Calculated properties

rutile SnO2 in P42/mnm by PBE → ΔH_f -1.6 eV per atom; vs lab value: formation enthalpy = -580.7 kJ/mol (tetragonal, 298 K)
MnGa4 in Im-3m by WC (remark: doubtful: it includes the strain energy of another functional's geometry) → ΔH_f -0.2 eV per atom